First-principles data

1. 4H-silicon carbide, O_C–Ti_Si, 4H polytype, charge +1, spin 1/2, on the hexagonal site of C and the quasi-cubic site of Si, about Cs symmetry, nucleus: Si with 4 C at 1.83 to 1.91 Å, 3.11 Å from the atom with the most spin, mean of 2 alike: DD-PBE0 on HSE06 geometries (remark: the isotropic part lacks core polarization) ²⁹Si isotropic hyperfine coupling constant -26.4 MHz, A_dip(²⁹Si) (A∥ = A_iso + 2A_dip) -1.27 MHz